Compound & Space group & Case & Theory & Remark & Result \\
\hline
HZO (HfZrO4) & Pc & Ga_Hf-Ga_Hf complex, polar orthorhombic phase, Hf and Zr in alternate (001) planes, charge -1, spin 1/2, about C1 symmetry, nucleus: Ga with 6 O at 1.90 to 2.16 Å, part of the defect, 1.9 Å from the atom with the most spin & DD-PBE0 on HSE06 geometries & this charge is never the stable one; the isotropic part lacks core polarization & Fermi contact term for ⁶⁹Ga -109 MHz; anisotropic part (A∥ − a_iso)/2 of the ⁶⁹Ga hyperfine interaction 1.05 MHz \\
zinc-blende gallium(III) arsenide & F-43m & As_Ga-Mg_Ga complex, lowest-energy structure taken separately for each charge & DFT-r2SCAN & - & lowest principal value of the force dipole tensor at defect charge q = +1, Fermi level at the top of the valence band (positive when it dilates the crystal) 5.2 eV; middle principal elastic dipole moment at charge +1, Fermi level at VBM (sign convention: positive expands the crystal) 5.7 eV; largest elastic dipole eigenvalue at charge +1, Fermi energy at the valence-band maximum (positive if the lattice expands) 5.8 eV \\
cubic indium(III) oxide & - & Cd_In, In site with C2 symmetry, charge state -1, free-carrier scattering neglected, defect concentration 1 × 10²⁰ cm⁻³ & r²SCAN + T-matrix and Boltzmann transport & this method missed its lab check on dopants that give free carriers; the defect's scattering is probably a little low & LTC at 300 K with a 20 nm boundary MFP 3.68 W m-1 K-1; LTC at 300 K with a 100 nm boundary MFP 6.15 W m-1 K-1; LTC at 300 K with a 1000 nm boundary MFP 10.4 W m-1 K-1 \\
ruthenium metal (Ru) & P63/mmc & ordered alloy formed by replacing 1 out of every 16 Ru atoms with Co, charge-neutral Ru15Co cell with P-6m2 symmetry, under [0001] uniaxial tensile stress, remaining stresses zero & DFT-r2SCAN & - & relative change in volume ΔV/V_0 under 10% tensile strain 6.3 %; relative change in volume ΔV/V_0 under 12.5% tensile strain 7.7 % \\
sphalerite-type AlN with In and Gd occupying 8.33% and 8.33% of the cation sublattice, respectively & - & fully relaxed, single Al40In4Gd4N48 SQS & HSE06 on r²SCAN+rVV10 geometries & not checked against measurements & energy relative to the wurtzite phase 54.0 meV per formula unit \\
bare WC(0001), ending in W & - & ordered monolayer of the phosphonic acid C10H6F17O3P (R-PO(OH)2 → RPO3H* + ½ H2, R = 1H,1H,2H,2H-perfluorodecyl) & BEEF-vdW on rev-vdW-DF2 geometries & not checked against measurements; a small difference, which magnifies errors & differential reaction energy per molecule from 2.28 to 2.73 molecules/nm² (negative = favorable) -4.2 eV; differential reaction energy per molecule from 2.73 to 3.42 molecules/nm² (negative = favorable) -3.4 eV \\
amorphous BN (sp²-bonded) containing one interstitial Ca atom & - & in charge state 0, mean value across supercells & PBEsol on r²SCAN geometries & not checked against measurements; the glass is a bond-switching model; the guest binds to a flaw of the glass in some cells; a lower path may be missing & activation barrier for moving 10 Å from the ground-state site 2.42 eV \\
gaseous GeH3(vinyl) & - & name: vinylgermane & binary-encounter-Bethe (BEB) theory on G0W0 levels//ωB97X-D3(BJ) & this method missed its lab check & σ_max (total electron-impact ionization) 9.96 Å² \\